| Compound | Space group | System | Functional | Remark | Result |
|---|---|---|---|---|---|
| Mn₂FeGa | P4/mmm | Mn_{Ga}⁰ center, 32-atom cell | r2SCAN meta-GGA | doubtful: it relaxed to a cell whose proportions differ from the given one's by over 8% | density of states within about 0.4 eV of the Fermi energy 0.581 states/eV per atom; spin polarisation near the Fermi level -49.56 %; total spin moment per cell 79.1 μB; maximum local spin moment 3.655 μB |
| La3Rh2In3 | P-1 | neutral In vacancy (3-fold site), 32-atom cell | vdW-DF2 | - | density of states within about 0.4 eV of the Fermi energy 0.638 states/eV per atom |
| NbWGeSi₃ | P4mm | V_{W}⁰ center, 24-atom cell | LAK | - | density of states within about 0.4 eV of the Fermi energy 0.283 states/eV per atom |
| Y₂Ni₄GeAs₃ | P4̄m2 | - | DFT (PBEsol) | - | density of states within about 0.4 eV of the Fermi energy 0.485 states/eV per atom; Hill shear modulus 49.20 GPa; isotropic Young's modulus in the Voigt–Reuss–Hill (VRH) scheme 132.0 GPa; elastic stiffness constant C11 188.7 GPa; elastic stiffness constant C12 106.4 GPa; elastic stiffness constant C13 115.4 GPa |
| Hf₃TiAl₈ | R3m | Zr_{Ti} center, 1 in 4 | r2SCAN meta-GGA | - | density of states within about 0.4 eV of the Fermi energy 0.352 states/eV per atom |
| Ba₅Ca | Amm2 | Ba_{Ca}⁰ center, 36-atom cell | r2SCAN meta-GGA | - | density of states within about 0.4 eV of the Fermi energy 1.638 states/eV per atom |
| Ta₄Rh₃ | P6/mmm | Nᵢ⁰ center, 28-atom cell | r2SCAN+D3(BJ)-ATM | doubtful: the average over energy may be far from the value at the Fermi level itself, and can even change the other way | density of states within about 0.4 eV of the Fermi energy 0.619 states/eV per atom |
| BaPt₂As₂ | I4/mmm | Hᵢ⁰ center, 25-atom cell | BEEF-vdW | - | density of states within about 0.4 eV of the Fermi energy 0.429 states/eV per atom |
| Ca₂Al₇Ga | C222 | - | r2SCAN meta-GGA | - | density of states within about 0.4 eV of the Fermi energy 0.274 states/eV per atom |
| Sr₂CaPd₃Sb₄ | C222 | - | r2SCAN+rVV10 | - | density of states within about 0.4 eV of the Fermi energy 0.402 states/eV per atom |
| CrPt₂Al | P4/mmm | - | DFT-LDA | - | density of states within about 0.4 eV of the Fermi energy 0.649 states/eV per atom; spin polarisation near the Fermi level 42.08 %; maximum local spin moment 2.806 μB |
| Sr₂Ni₂As₂N | C2/m | - | mBEEF | - | density of states within about 0.4 eV of the Fermi energy 0.573 states/eV per atom |
| TaW₂S₄Se₂ | Cm | - | HSE06+D3(BJ) | - | density of states within about 0.4 eV of the Fermi energy 0.217 states/eV per atom |
| BaTi4S8 | R-3m | neutral O interstitial, 26-atom cell | DFT (PBEsol) | - | density of states within about 0.4 eV of the Fermi energy 0.446 states/eV per atom |
| AgSn₄Sb₅ | I4/mmm | Zn_{Sn} center (site 2 of 2), 1 in 20 | HSE06 hybrid DFT | doubtful: the cells may differ in a second way, such as a distortion that only some of them made, so their differences needn't come from the stated change | density of states within about 0.4 eV of the Fermi energy 0.408 states/eV per atom |
| CrPt₅As | P4/mmm | Au_{Pt} center (12-fold site), 1 in 20 | SOGGA | - | density of states within about 0.4 eV of the Fermi energy 0.748 states/eV per atom; spin polarisation near the Fermi level 67.17 %; total spin moment per cell 13.48 μB; maximum local spin moment 2.976 μB |
| Cu₂Al₃ | P3̄m1 | - | HSE06 hybrid DFT | - | density of states within about 0.4 eV of the Fermi energy 0.219 states/eV per atom |
| Ti₃V₅Cr₁₆ | P4̄3m | - | SCAN+rVV10 | - | density of states within about 0.4 eV of the Fermi energy 0.866 states/eV per atom |
| TiRh7 | Fm-3m | neutral Rh-on-Ti antisite, 32-atom cell | HSE12 | - | density of states within about 0.4 eV of the Fermi energy 0.703 states/eV per atom |
| Ag3Zn3Al2 | C2/m | neutral Al-on-Ag antisite (14-fold site), 32-atom cell | DFT (PBEsol) | - | density of states within about 0.4 eV of the Fermi energy 0.237 states/eV per atom |
| Sr₂Pd₂CuGe₃ | Pm | - | DFT (PBEsol) | - | density of states within about 0.4 eV of the Fermi energy 0.549 states/eV per atom |
| CeCu2In | Fm-3m | Au substituting for Cu, 1 in 16 | HSE06 hybrid DFT | - | density of states within about 0.4 eV of the Fermi energy 0.303 states/eV per atom |
| MgCu₆Al | P6̄m2 | V_{Cu}⁰ center (site 1 of 2), 24-atom cell | HSE06 hybrid DFT | - | density of states within about 0.4 eV of the Fermi energy 0.210 states/eV per atom |
| Hf₃Ti₂In₃ | P6₃/mcm | - | r2SCAN meta-GGA | - | density of states within about 0.4 eV of the Fermi energy 0.946 states/eV per atom |
| CuAl2-type dichromium boride | - | F_{B} center, 1 in 8 | HSE06 hybrid DFT | - | density of states within about 0.4 eV of the Fermi energy 0.536 states/eV per atom |
| Np₂Pt₂In | P4/mbm | - | DFT-LDA | not the ground state | density of states within about 0.4 eV of the Fermi energy 2.852 states/eV per atom; spin polarisation near the Fermi level 75.91 %; maximum local spin moment 3.417 μB |
| ZrCrNi4 | F-43m | neutral Ni-on-Zr antisite, 24-atom cell | HSEsol | not the ground state | density of states within about 0.4 eV of the Fermi energy 0.477 states/eV per atom; spin polarisation near the Fermi level -25.69 %; total spin moment per cell 25.06 μB; maximum local spin moment 3.719 μB |
| LaRuIn | P31m | - | DFT (PBEsol) | - | density of states within about 0.4 eV of the Fermi energy 0.735 states/eV per atom |
| Y₆P₂As₃Sb | C2/m | - | WC | - | density of states within about 0.4 eV of the Fermi energy 0.133 states/eV per atom |
| Ti₂Al | P6₃/mmc | Ti_{Al}⁰ center, 36-atom cell | r2SCAN+rVV10 | - | density of states within about 0.4 eV of the Fermi energy 0.979 states/eV per atom |
| Y₆GaTe₅ | C2/m | V_{Y}⁰ center (site 1 of 2), 36-atom cell | r2SCAN+SOC | - | density of states within about 0.4 eV of the Fermi energy 0.362 states/eV per atom |
| La4O | R-3m | Cl substituting for O, 1 in 7 | r2SCAN meta-GGA | - | density of states within about 0.4 eV of the Fermi energy 1.071 states/eV per atom |